Calculated properties

r2SCAN+rVV10 run on B-doped wurtzite GaN with B on 8.33% of cation sites, (0001) film, equibiaxial strain +3%, one SQS realization, cell contents Ga₄₄B₄N₄₈ (remark: this method missed its lab check) finished: ε∞ (E ⊥ c) = 5.66, out-of-plane optical dielectric constant (parallel to c) = 5.57